DFT results

Calculations on the P_S defect (site 3 of 8) in Mg₂HgZn₅S₈ (No. 156) (1/24 substitution) with r²SCAN (remark: doubtful) yield a total magnetization of the cell of 0.210 μ_B and a largest local magnetic moment (spin contribution) of 0.060 μ_B. Calculations on the N_O defect in SrCa₂TeO₆ (No. 148) (1/18 substitution) with r2SCAN+D3(BJ)-ATM yield a total magnetization of the cell of 1 μ_B and a largest local magnetic moment (spin contribution) of 0.697 μ_B.